Simulation summary

* CoNiGa2 (space group Fm-3m), no spin: r2SCAN meta-GGA calculated density 9.09 g/cm^3, atomization energy per atom 3.99 eV atom⁻¹, total DOS at the Fermi energy 0.881 per eV per atom
* Ru2Mg4Ba3 (space group #140): r2SCAN+rVV10 calculated density 4.31 g/cm^3, energy above the convex hull of competing phases 336 meV atom⁻¹, atomization energy per atom 2.78 eV atom⁻¹, total DOS at the Fermi energy 0.51 per eV per atom